Computed values

Task: estimate the r2SCAN+rVV10 result for the etch step (*C)2(*CH)CH + HF(g) + HF(g) → (*C)2(*CH)CF + HF(g) + H2(g) (HF replacing H, with a second HF as the proton's relay) on H-terminated diamond(100)-(2×1), one H per dimer atom (1.01 nm² cell).
Answer: vibrational zero-point term in the energy of co-adsorption of both unreacted molecules 0.11 eV and zero-point contribution to ΔE_rxn from separated reactants to separated products -0.22 eV

Task: estimate the HSE06-D3(BJ)//r2SCAN+rVV10 result for the etch step (*Si)2(*SiH)SiH + HCl(g) → (*Si)(*SiH)SiHCl + *SiH (HCl breaking the Si-Si back bond; doped with P; P in place of a subsurface Si, two bonds from the site) on hydrogen-passivated Si(100)-2×1 surface with one hydrogen atom on each dimer atom (1.18 nm² cell) (remark: not checked against measurements; a state is metallic, and so sensitive to the k-mesh; its electronic state is in doubt).
Answer: binding energy of the reactant to the surface (negative if bound) -0.24 eV and reaction energy at the most favourable site found (product relative to separated reactants) -0.18 eV

Q: What does HSE06 hybrid DFT give for the (Ca_Al + Cl_O) complex in alpha-Al2O3 (charge +2, spin 1, about C1 symmetry, nucleus: O with 3 Al at 1.85 to 1.93 Å, 1 Ca at 2.09 Å and 1 O at 2.11 Å, 2.11 Å from the atom with the most spin)?
A: The principal component of A(¹⁷O) with the smallest absolute value is -8.08 MHz, the ¹⁷O HFC principal value Aii (second largest in magnitude) is -8.22 MHz, the oxygen-17 hyperfine interaction tensor eigenvalue farthest from zero is -98.7 MHz and the core spin-polarisation contribution to A_iso(¹⁷O) is 25.0 MHz.

Task: estimate the DFT (PBEsol) result for the band of the antisymmetric deformation of CH3 bonded to Si (mixed with the antisymmetric deformation of CH3 bonded to N; 7 modes per cell) at the reacting site after the step SiMe3(NMe2) → SiMe3* + NMe2* on InP(110) (bare) (1.5 nm² cell) (remark: not checked against measurements; the product may have lower forms).
Answer: integrated IR absorption intensity per cell, polarised along the surface normal 4.8 km/mol

Q: What does RPBE on r2SCAN geometries give for interstitial Ti in amorphous Pd80Si20 (relaxed from the largest voids, mean over sites) (remark: not checked against measurements; a learned potential made the glass)?
A: The solution energy with respect to elemental bulk Ti is -1.10 eV.

Q: What does LAK on r2SCAN geometries give for a Zn atom (bonded to 4 O; 3.42 Å from the defect) at an O vacancy holding one H (charge -1; as H on metal; the missing O was bonded to 2 In and 2 Zn; nearest metals Zn at 1.9 Å, In at 1.9 Å, Zn at 2.1 Å, In at 2.4 Å and Zn at 2.7 Å) in amorphous In-Zn oxide (In:Zn = 1:3) (remark: such values missed their lab check; a learned potential made the glass; it may ionize in a larger cell; metals trap two of the electrons, and in HSE06 such forms are almost never as stable as charge +1)?
A: The ⁶⁷Zn quadrupole coupling C_Q (eQV_zz/h) is 16.8 MHz.

Task: estimate the r2SCAN on HSE06 geometries result for Ge on La's site next to Ge on La's site in hexagonal La2O3 (space group P-3m1) (charge -1, spin 1/2, about C1 symmetry, nucleus: O with 1 Ge at 1.82 Å and 3 La at 2.51 to 2.74 Å, 1.82 Å from the atom with the most spin) (remark: this charge is never the stable one; in a test radical the isotropic part was over 25% off the all-electron value).
Answer: isotropic ¹⁷O hyperfine constant A_iso -55.4 MHz and electron–nuclear dipolar coupling constant T for ¹⁷O (A∥ = A_iso + 2T) -18.2 MHz

Q: What does LAK on r2SCAN geometries give for an O atom (bonded to 3 In and 1 Zn; 2.90 Å from the defect) at an O vacancy holding one H (charge +1; as H on metal; the missing O was bonded to 2 In, 1 Ga and 1 Zn; nearest metals Ga at 1.9 Å, Zn at 2.1 Å, In at 2.3 Å, In at 2.7 Å and In at 3.2 Å) in amorphous indium gallium zinc oxide with an atomic ratio of In:Ga:Zn = 3:2:1 (remark: such values missed their lab check; a learned potential made the glass; the sign means little, as η is near 1)?
A: The ¹⁷O quadrupolar coupling constant C_Q is 1.91 MHz.